DFT results

## low-density amorphous InGaZnO$_{4}$ (4.75 g/cm³), In atom (bonded to 5 O at 2.06 to 2.23 Å), quenched sample no. 3, free of defects
r²SCAN with semicore states results
remark: such values missed their lab check, which had only other elements; a learned potential made the glass
¹¹⁵In quadrupole coupling C_Q (eQV_zz/h): -182 MHz